Simulation summary

Task: estimate the HSE06 result for B on C's site next to B on C's site in C (Fd-3m) (charge -1, spin 1/2, about D3d symmetry, nucleus: C with 4 C at 1.54 to 1.55 Å, 2.85 Å from the atom with the most spin, mean of 6 alike).
Answer: isotropic HFCC for ¹³C -1.98 MHz, dipolar ¹³C hyperfine coupling constant T (A∥ = a_iso + 2T) 0.34 MHz, local spin population from Voronoi analysis -0.001 electrons and atomic p spin population ρp (PAW sphere) -0.001 electrons

Task: estimate the DD-PBE0 on HSE06 geometries result for Si on C's site next to vanadium (V, which isn't a vacancy) on Si's site in 4H-SiC (P63mc) (4H polytype, charge 0, spin 1/2, on the quasi-cubic site of C and the quasi-cubic site of Si, about C1 symmetry, nucleus: C with 3 Si at 1.85 to 1.86 Å and 1 V at 1.99 Å, 1.99 Å from the atom with the most spin).
Answer: isotropic HFCC for ¹³C -11.5 MHz, dipolar ¹³C hyperfine coupling constant T (A∥ = a_iso + 2T) 2.85 MHz and local spin population from Voronoi analysis 0.018 electrons